Computed values

A neutral silver-on-copper antisite defect (Ag_Cu) in Au4AgCu2 in Pbam (28-atom cell) was studied in r²SCAN, where its mean outward relaxation of the nearest neighbours around the defect equals 0.079 angstrom and its largest atomic shift in the host crystal equals 0.161 angstrom. Within HSE06, Zr2MoAu in P4/mmm (remark: doubtful: it includes the strain energy of another functional's geometry) is found to have a formation enthalpy of -0.3 eV/atom. Within SevenNet-0 (machine-learned potential), Sc5In4Ga in P4/mmm is found to have a B0 of 71 GPa. Within r²SCAN, Au substituting for Ru in MgRu2Ge2 in P4/mbm (1 in 12) is found to have a density of electronic states g(E) within roughly 0.4 eV on either side of the Fermi level of 0.341 states/eV per atom. Within r2SCAN+SOC, BaAgZn2(11-20) surface in R-3m (9.0 Å film) is found to have a vacuum work function of 2.8 eV. A film, in (10-10) orientation, of Na3Ba3As2Bi (about 7 Å thick (on the ordered crystal's own axes), with Ca for the outermost Ba) was studied in PBEsol, where its ionisation energy equals 3.0 eV. The (10-10) surface of Cu7Zn2 in P-62m (18.0 Å film) was studied in r²SCAN, where its vacuum work function equals 4.8 eV. A neutral H interstitial in TiTa2VSi8 in C2 (36-atom cell, from the pure elements) was studied in PET-OMAD-S (machine-learned potential), where its formation energy equals 1.1 eV. Within r²SCAN, a neutral iridium-on-silicon antisite defect (Ir_Si) in TaIrSi in Pnma (24-atom cell, from the pure elements) is found to have a formation energy of 2.4 eV. The (100) surface of LaPtBN in P4/nmm (7.6 Å film) was studied in r2SCAN+SOC, where its density of electronic states g(E) within roughly 0.2 eV on either side of the Fermi level equals 0.436 states/eV per atom. Within HSE06, Ir2Rh(0001) surface in P-3m1 (6.6 Å film) is found to have a vacuum work function of 5.3 eV. Within r2SCAN+D4, Cu2ZnIn2Se4S in Cm (remark: doubtful: it includes the strain energy of another functional's geometry) is found to have a mixing energy relative to Cu2ZnIn2Se5 and Cu2ZnIn2S5 in the Cm structure of 2.584 meV atom⁻¹. Within r²SCAN, AlCu(010) surface in P21/m (10.0 Å film) is found to have a density of electronic states g(E) within roughly 0.2 eV on either side of the Fermi level of 0.372 states/eV per atom. Within PBEsol, the neutral bismuth self-interstitial (Bi_i) in Sc6BiO12 in R-3 (38-atom cell, from the pure elements) is found to have a formation energy of 0.4 eV. Within PBEsol, perovskite LuGaO3 in Pnma is found to have a formation enthalpy of -2.8 eV/atom. Cu substituting for Au (next to 6 Al) in Sr2Au5Al5 in Pmmm (1 in 10) was studied in MACE-MPA-0 (machine-learned potential), where its substitution energy equals 0.7 eV. Within HISS, RaBe2P2(100) surface in I4/mmm (5.6 Å film) (remark: doubtful: it includes the strain energy of another functional's geometry) is found to have a specific surface energy of 1.0 J/m². V3Se in Pm-3n was studied in PBEsol, where its B0 equals 203 GPa. Within PBEsol, BaOsCoO6 in P312 is found to have a largest on-site spin moment of 0.430 Bohr magnetons. Substitutional arsenic on the selenium site (As_Se) (site 1 of 5) in HfSSe in P1 (1 in 10) was studied in PBEsol (remark: doubtful: it includes the strain energy of another functional's geometry), where its substitution energy equals 2.0 eV. NbTe4 in P4/mcc was studied in r²SCAN, where its highest Γ-point phonon frequency of the simulation cell equals 219.6 cm^-1. Within TM, substitutional lead on the silicon site (Pb_Si) in Ti5Si2Bi in Fmmm (1 in 8) is found to have a density of electronic states g(E) within roughly 0.4 eV on either side of the Fermi level of 0.989 states/eV per atom. The neutral tungsten vacancy (V_W) (next to 3 Mo and 5 W) in TaW4Mo in P21/m (24-atom cell) was studied in rev-vdW-DF2, where its density of electronic states g(E) within roughly 0.4 eV on either side of the Fermi level equals 0.615 states/eV per atom. Within rev-vdW-DF2, SrCu2Se2(11-20) surface in P-3m1 (8.2 Å film) is found to have an ionisation energy of 3.9 eV.